DFT results

r²SCAN+rVV10 gives TiZrSnS6 [Cm] (remark: doubtful: it includes the strain energy of another functional's geometry) an E_mix (ref. TiSn2S6 and TiZr2S6, both C2/m) of 12.63 meV/atom.